We ran r²SCAN+rVV10 on the RuFeP4 (110) surface (No. 10) (4.9 Å film) and found that its calculated band gap is 0.0 eV.
When Zr substituting for Ca in CaYS2 (P63/mmc) (1 in 8) is calculated with HSE06, the energy of substitution is 1.7 eV.
We ran HISS on Mg2CuInS4 (No. 121) and found that its calculated widest DOS gap near the Fermi level E_F is 2.958 eV and its calculated energy gap between occupied and unoccupied states is 2.958 eV.
When a neutral Si-on-C antisite defect (site 1 of 6) in Ta2NbSi3C6 (No. 156) (36-atom cell) is calculated with r²SCAN+SOC, the D(E) averaged from about 0.4 eV below to about 0.4 eV above E_F is 0.206 states/eV per atom.
When a neutral Al-on-In antisite (site 2 of 3) in In3Al5N6P2 (P3m1) (64-atom cell, from the pure elements) is calculated with PET-OMat-S (machine-learned potential), the formation enthalpy is -2.8 eV.
When the (10-10) surface of Sr2Au3Ga6 (P-62m) (20.3 Å film) is calculated with AM05, the D(E) averaged from about 0.2 eV below to about 0.2 eV above E_F is 0.391 states/eV per atom.
When a neutral La-on-Sc antisite defect (site 2 of 2) in LaYSc6 (No. 187) (24-atom cell, from the pure elements) is calculated with MACE-MPA-0 (machine-learned potential), the formation enthalpy is 0.3 eV.
When the Co2AlSi2 (10-10) surface (No. 164) (10.1 Å film) is calculated with HSE06, the calculated band gap is 0.0 eV.
We ran HSE06 on the HgZn2S2Te (100) surface (No. 44) (6.0 Å film) and found that its mean nearest-neighbour (NN) spacing is 2.393 Å, its film thickness t from the outermost nuclear positions is 4.921 Å and its minimum interatomic distance is 2.279 Å.
We ran GAM on the Nb5In2 (100) surface (No. 12) (9.9 Å film) and found that its D(E) averaged from about 0.2 eV below to about 0.2 eV above E_F is 0.851 states/eV per atom.
We ran HSEsol on MgAl2O4 spinel (Fd-3m) and found that its calculated widest DOS gap near the Fermi level E_F is 7.092 eV and its calculated energy gap between occupied and unoccupied states is 7.092 eV.
We ran HSE06 on the SrNiH6 (11-20) surface (No. 166) (11.6 Å film) and found that its surface energy γ is 0.6 J/m^2.